Computed values

HSE06 hybrid DFT gives an O interstitial (Oᵢ) in α-quartz SiO₂ (space group P3₂21) (charge +1, spin 1/2, about C1 symmetry, nucleus: Si with 4 O at 1.58 to 1.77 Å, 2.65 Å from the atom with the most spin) (remark: the isotropic part lacks core polarization) an isotropic part of the ²⁹Si hyperfine tensor of 12.5 MHz and an anisotropic part b of the silicon-29 hyperfine interaction (where A∥ = a + 2b) of -0.68 MHz. LAK ΔSCF on r2SCAN geometries predicts that a Zn atom (neighbours O at 1.97, 2.05, 2.05 and 2.09 Å; H at 1.72 Å; nearest metal In at 2.91 Å; 1.72 Å from the defect) at interstitial H (charge -1; as H on metal; nearest metals Zn at 1.7 Å, In at 1.8 Å, Zn at 2.8 Å, In at 2.8 Å and Ga at 2.9 Å) in glassy InGaZnO₄ (remark: not checked against measurements; a learned potential made the glass; usually not the lowest form at this charge; without the cell's charged background, about 0.2 eV higher per unit of positive charge) has a ΔEB(Zn 2p) with respect to the pristine-film Zn average of -0.16 eV. DD-PBE0 predicts that F occupying the oxygen site in amorphous 2:1:2 In-Ga-Zn oxide (O site, original bond lengths 1.90 Å (Ga), 2.04 Å (In), 2.11 Å (In)) (remark: a learned potential made the glass; not checked against measurements; one site in one model) has an energy change on filling the oxygen vacancy from ½F₂ (charge 0 before and +1 after, Fermi level at the conduction band edge, negative if favourable) of -3.71 eV and an energy change on filling the oxygen vacancy from ½F₂ (charge +2 before and +1 after, Fermi level at the conduction band edge, negative if favourable) of -4.14 eV. harmonic transition-state theory on optB88-vdW//rev-vdW-DF2 predicts that the reaction Mo(CO)6* → Mo(CO)5* + CO* on Mo(110) precovered with 11.4 O per nm² (1.75 nm² cell) (remark: the same calculation in rev-vdW-DF2 missed its lab check on clean surfaces' barriers; the layer has a lower arrangement that the search missed; the layer rearranges into a higher form than its reference, and a lower one may exist; may be too fast, as any rise to the separated fragments isn't counted) has a log10 of the reactive sticking coefficient at 300 °C, neglecting site blocking by the layer of -3.0. rev-vdW-DF2 predicts that the ring-opening step cyclo[C(C)CCCHCHCH]* -> CCCHCHCHCC* on the Ru(101̄5) surface (remark: not checked against measurements) has a ΔE_rxn (species adsorbed separately) of 0.13 eV.